{"formula": "orthorhombic AuCuAg2O4", "sg": "Immm, #71", "xc": "HSE06", "computed band-gap energy [eV]": 1.18}
{"formula": "monoclinic AcSr2SbO6", "sg": "P2_1/c, #14", "xc": "HSE06", "computed band-gap energy [eV]": 4.99}
{"formula": "monoclinic Fe2CoSr3O9", "sg": "C2/m, #12", "xc": "HSE06", "computed band-gap energy [eV]": 0.00}
{"formula": "KNiSnS3", "sg": "P21/m", "xc": "HSE06", "computed band-gap energy [eV]": 0.00}
{"formula": "Ba2GeTeSe5", "sg": "Cmc21", "xc": "HSE06", "computed band-gap energy [eV]": 0.00}
{"formula": "triclinic C18H15N3O4", "sg": "P-1, #2", "xc": "HSE06", "computed band-gap energy [eV]": 3.42}
{"formula": "BaMg2PtSi", "sg": "I4mm", "xc": "r2SCAN", "computed band-gap energy [eV]": 0.00}
{"formula": "tetragonal tin ditelluride (SnTe2)", "sg": "I4/mmm, #139", "xc": "HSE06", "computed band-gap energy [eV]": 0.00}
{"formula": "rhombohedral PaHSeBr", "sg": "R3m, #160", "xc": "HSE06", "computed band-gap energy [eV]": 2.04}
{"formula": "orthorhombic Zn2Pd3Ba3", "sg": "Cmcm, #63", "xc": "r2SCAN", "computed band-gap energy [eV]": 0.00}
{"formula": "CaMg11Ag", "sg": "C2/m", "xc": "r2SCAN", "computed band-gap energy [eV]": 0.00}
{"formula": "monoclinic Sn2BaTe3", "sg": "C2/c, #15", "xc": "HSE06", "computed band-gap energy [eV]": 1.26}